Relaxed structures from a DFT study of Al(CH3)3 adsorbed on Mo(321) precovered with 5.4 Al per nm²

They can include metastable forms and reference structures, such as a clean host or a free molecule. Learned potentials proposed many of the starting structures, and made any amorphous part.

A slab (Al7C3H9Mo66), relaxed in rev-vdW-DF2 with the first 30 atoms held:
85
Lattice="9.9571 0 0 -1.9914 11.1768 0 0 0 27.5" pbc="T T F"
Mo 0 0 6
Mo 7.966 1.863 6
Mo 5.974 3.726 6
Mo 3.983 5.588 6
Mo 1.991 7.451 6
Mo 0 9.314 6
Mo 2.987 0.532 6.841
Mo 0.996 2.395 6.841
Mo 8.961 4.258 6.841
Mo 6.97 6.121 6.841
Mo 4.978 7.983 6.841
Mo 2.987 9.846 6.841
Mo 5.974 1.065 7.683
Mo 3.983 2.927 7.683
Mo 1.991 4.79 7.683
Mo 0 6.653 7.683
Mo 7.966 8.516 7.683
Mo 5.974 10.379 7.683
Mo 8.961 1.597 8.525
Mo 6.97 3.46 8.525
Mo 4.978 5.322 8.525
Mo 2.987 7.185 8.525
Mo 0.996 9.048 8.525
Mo -0.996 10.911 8.525
Mo 3.983 0.266 9.366
Mo 1.991 2.129 9.366
Mo 0 3.992 9.366
Mo 7.966 5.854 9.366
Mo 5.974 7.717 9.366
Mo 3.983 9.58 9.366
Mo 6.976 0.793 10.204
Mo 4.99 2.659 10.195
Mo 2.998 4.526 10.193
Mo 0.999 6.386 10.19
Mo -1 8.252 10.192
Mo 6.969 10.113 10.201
Mo 2.036 8.772 11.037
Mo 0.049 1.323 11.063
Mo 8.015 3.182 11.062
Mo 6.029 5.05 11.064
Mo 4.034 6.919 11.065
Mo 0.051 10.637 11.061
Mo 3.032 1.823 11.903
Mo 1.035 3.687 11.901
Mo -0.963 5.559 11.901
Mo 6.995 7.437 11.924
Mo 5.003 9.295 11.933
Mo 3.034 11.128 11.907
Mo 7.954 0.525 12.689
Mo 5.968 2.387 12.681
Mo 3.966 4.268 12.665
Mo 1.965 6.128 12.653
Mo -0.02 8.005 12.655
Mo 7.945 9.874 12.671
Mo 1.049 1.053 13.593
Mo 9.019 2.912 13.584
Mo 7.016 4.772 13.59
Mo 5.02 6.617 13.586
Mo 3.01 8.487 13.593
Mo 1.049 10.366 13.572
Mo 4.046 1.62 14.27
Mo 2.065 3.474 14.296
Mo 0.079 5.339 14.294
Mo 8.073 7.205 14.285
Mo 6.034 9.064 14.432
Mo 4.034 10.893 14.486
Al 2.812 6.01 15.143
Al 8.831 0.469 15.184
Al 6.872 2.358 15.155
Al 4.824 4.172 15.175
Al 0.817 7.902 15.15
Al -1.096 9.813 15.154
Al 3.893 8.688 16.248
H 6.923 8.256 16.419
H 5.331 0.501 16.462
C 5.868 8.242 16.771
C 3.413 10.63 16.843
H 5.689 7.196 17.067
H 2.394 10.406 17.197
H 5.896 8.881 17.672
H 4.1 10.718 17.702
H 3.149 6.622 17.797
C 3.03 7.721 17.788
H 1.952 7.93 17.894
H 3.527 8.091 18.705

A slab (Al7C3H9Mo66), relaxed in rev-vdW-DF2 with the first 30 atoms held:
85
Lattice="9.9571 0 0 -1.9914 11.1768 0 0 0 27.5" pbc="T T F"
Mo 0 0 6
Mo 7.966 1.863 6
Mo 5.974 3.726 6
Mo 3.983 5.588 6
Mo 1.991 7.451 6
Mo 0 9.314 6
Mo 2.987 0.532 6.841
Mo 0.996 2.395 6.841
Mo 8.961 4.258 6.841
Mo 6.97 6.121 6.841
Mo 4.978 7.983 6.841
Mo 2.987 9.846 6.841
Mo 5.974 1.065 7.683
Mo 3.983 2.927 7.683
Mo 1.991 4.79 7.683
Mo 0 6.653 7.683
Mo 7.966 8.516 7.683
Mo 5.974 10.379 7.683
Mo 8.961 1.597 8.525
Mo 6.97 3.46 8.525
Mo 4.978 5.322 8.525
Mo 2.987 7.185 8.525
Mo 0.996 9.048 8.525
Mo -0.996 10.911 8.525
Mo 3.983 0.266 9.366
Mo 1.991 2.129 9.366
Mo 0 3.992 9.366
Mo 7.966 5.854 9.366
Mo 5.974 7.717 9.366
Mo 3.983 9.58 9.366
Mo 6.97 0.801 10.197
Mo 4.978 2.658 10.198
Mo 2.993 4.519 10.198
Mo 1.006 6.388 10.193
Mo -0.987 8.255 10.194
Mo 6.974 10.116 10.194
Mo 0.051 1.323 11.056
Mo 8.014 3.183 11.062
Mo 6.024 5.048 11.06
Mo 4.032 6.908 11.061
Mo 2.047 8.773 11.062
Mo 0.05 10.643 11.064
Mo 3.011 1.843 11.93
Mo 1.033 3.688 11.895
Mo -0.957 5.554 11.899
Mo 7.008 7.419 11.902
Mo 5.013 9.278 11.901
Mo 3.014 11.159 11.925
Mo 7.94 0.55 12.677
Mo 5.945 2.423 12.675
Mo 3.963 4.25 12.67
Mo 1.976 6.112 12.675
Mo -0.019 7.991 12.666
Mo 7.94 9.861 12.666
Mo 1.036 1.043 13.592
Mo 9.015 2.904 13.568
Mo 7.035 4.771 13.585
Mo 5.023 6.635 13.594
Mo 3.027 8.493 13.594
Mo 1.026 10.347 13.567
Mo 0.061 5.356 14.275
Mo 8.038 7.202 14.295
Mo 6.046 9.049 14.293
Mo 4.08 10.914 14.286
Mo 4.06 1.611 14.448
Mo 2.043 3.448 14.442
Al 4.89 4.223 15.125
Al 8.804 0.431 15.181
Al 6.854 2.307 15.153
Al 2.844 6.052 15.164
Al 0.829 7.912 15.179
Al -1.173 9.755 15.175
H 3.957 0.056 16.001
H 0.519 3.33 16.059
C 3.747 0.806 16.817
Al 3.296 2.788 16.875
C 1.292 3.148 16.852
H 2.83 0.382 17.265
H 0.929 2.21 17.31
H 4.59 0.7 17.517
H 1.174 3.979 17.564
H 5.21 3.477 18.516
C 4.122 3.639 18.463
H 3.94 4.724 18.505
H 3.679 3.196 19.373

A slab (Al7C3H9Mo66), relaxed in rev-vdW-DF2 with the first 30 atoms held:
85
Lattice="9.9571 0 0 -1.9914 11.1768 0 0 0 27.5" pbc="T T F"
Mo 0 0 6
Mo 7.966 1.863 6
Mo 5.974 3.726 6
Mo 3.983 5.588 6
Mo 1.991 7.451 6
Mo 0 9.314 6
Mo 2.987 0.532 6.841
Mo 0.996 2.395 6.841
Mo 8.961 4.258 6.841
Mo 6.97 6.121 6.841
Mo 4.978 7.983 6.841
Mo 2.987 9.846 6.841
Mo 5.974 1.065 7.683
Mo 3.983 2.927 7.683
Mo 1.991 4.79 7.683
Mo 0 6.653 7.683
Mo 7.966 8.516 7.683
Mo 5.974 10.379 7.683
Mo 8.961 1.597 8.525
Mo 6.97 3.46 8.525
Mo 4.978 5.322 8.525
Mo 2.987 7.185 8.525
Mo 0.996 9.048 8.525
Mo -0.996 10.911 8.525
Mo 3.983 0.266 9.366
Mo 1.991 2.129 9.366
Mo 0 3.992 9.366
Mo 7.966 5.854 9.366
Mo 5.974 7.717 9.366
Mo 3.983 9.58 9.366
Mo 6.97 0.801 10.197
Mo 4.978 2.658 10.198
Mo 2.993 4.519 10.198
Mo 1.006 6.388 10.193
Mo -0.987 8.255 10.194
Mo 6.974 10.116 10.193
Mo 0.051 1.323 11.056
Mo 8.014 3.183 11.062
Mo 6.023 5.048 11.06
Mo 4.032 6.908 11.061
Mo 2.047 8.773 11.062
Mo 0.05 10.643 11.064
Mo 3.01 1.843 11.93
Mo 1.033 3.688 11.895
Mo -0.957 5.554 11.899
Mo 7.008 7.419 11.902
Mo 5.013 9.278 11.901
Mo 3.014 11.159 11.925
Mo 7.94 0.551 12.677
Mo 5.945 2.423 12.675
Mo 3.963 4.25 12.671
Mo 1.976 6.111 12.675
Mo -0.019 7.991 12.666
Mo 7.94 9.861 12.666
Mo 1.036 1.043 13.593
Mo 9.015 2.904 13.569
Mo 7.034 4.771 13.584
Mo 5.023 6.635 13.593
Mo 3.027 8.493 13.594
Mo 1.025 10.347 13.567
Mo 0.061 5.355 14.274
Mo 8.038 7.202 14.295
Mo 6.045 9.049 14.293
Mo 4.08 10.914 14.286
Mo 4.06 1.611 14.447
Mo 2.043 3.448 14.443
Al 4.89 4.224 15.126
Al 8.805 0.431 15.181
Al 6.853 2.307 15.153
Al 2.844 6.053 15.164
Al 0.828 7.912 15.18
Al -1.174 9.754 15.174
H 3.956 0.054 15.996
H 0.519 3.336 16.061
C 3.742 0.803 16.812
Al 3.297 2.787 16.873
C 1.294 3.148 16.851
H 2.823 0.379 17.255
H 0.932 2.208 17.307
H 4.582 0.696 17.516
H 1.18 3.976 17.568
H 5.21 3.48 18.514
C 4.122 3.64 18.459
H 3.94 4.725 18.5
H 3.68 3.199 19.371

A slab (Al7C3H9Mo66), relaxed in rev-vdW-DF2 with the first 30 atoms held:
85
Lattice="9.9571 0 0 -1.9914 11.1768 0 0 0 27.5" pbc="T T F"
Mo 0 0 6
Mo 7.966 1.863 6
Mo 5.974 3.726 6
Mo 3.983 5.588 6
Mo 1.991 7.451 6
Mo 0 9.314 6
Mo 2.987 0.532 6.841
Mo 0.996 2.395 6.841
Mo 8.961 4.258 6.841
Mo 6.97 6.121 6.841
Mo 4.978 7.983 6.841
Mo 2.987 9.846 6.841
Mo 5.974 1.065 7.683
Mo 3.983 2.927 7.683
Mo 1.991 4.79 7.683
Mo 0 6.653 7.683
Mo 7.966 8.516 7.683
Mo 5.974 10.379 7.683
Mo 8.961 1.597 8.525
Mo 6.97 3.46 8.525
Mo 4.978 5.322 8.525
Mo 2.987 7.185 8.525
Mo 0.996 9.048 8.525
Mo -0.996 10.911 8.525
Mo 3.983 0.266 9.366
Mo 1.991 2.129 9.366
Mo 0 3.992 9.366
Mo 7.966 5.854 9.366
Mo 5.974 7.717 9.366
Mo 3.983 9.58 9.366
Mo 6.973 0.794 10.197
Mo 4.981 2.66 10.197
Mo 2.994 4.526 10.2
Mo 1.003 6.395 10.2
Mo -0.988 8.245 10.2
Mo 6.971 10.109 10.188
Mo 8.017 3.193 11.05
Mo 0.049 1.332 11.058
Mo 6.023 5.053 11.067
Mo 4.038 6.913 11.056
Mo 2.028 8.78 11.073
Mo 0.051 10.627 11.072
Mo 3.024 1.809 11.908
Mo 1.037 3.685 11.897
Mo -0.956 5.552 11.901
Mo 7.018 7.416 11.922
Mo 5.009 9.29 11.911
Mo 3.017 11.14 11.928
Mo 7.95 0.554 12.648
Mo 7.977 9.876 12.63
Mo 5.958 2.396 12.667
Mo 3.965 4.277 12.676
Mo 1.97 6.131 12.673
Mo 0.006 7.999 12.764
Mo 1.029 1.054 13.592
Mo 8.995 2.897 13.583
Mo 7.022 4.754 13.58
Mo 5.045 6.622 13.628
Mo 3.003 8.449 13.591
Mo 1.029 10.357 13.696
Mo 4.051 1.658 14.324
Mo 2.056 3.438 14.29
Mo 0.044 5.299 14.27
Mo 8.026 7.185 14.282
Mo 6.082 9.094 14.291
Mo 4.027 10.896 14.393
Al 2.836 5.911 15.133
Al -1.266 9.756 15.141
Al 8.766 0.46 15.172
Al 6.825 2.306 15.159
Al 4.859 4.156 15.173
Al 0.86 7.87 15.368
C 4.131 0.007 15.831
Al 4.229 8.202 15.963
H 1.345 10.407 15.964
H 3.781 0.882 16.439
H 3.033 10.768 16.376
C 0.693 7.995 17.372
H -0.346 7.799 17.681
H 0.988 8.982 17.765
H 1.333 7.24 17.855
C 4.238 8.193 17.94
H 5.264 8.387 18.291
H 3.585 8.983 18.341
H 3.907 7.233 18.363
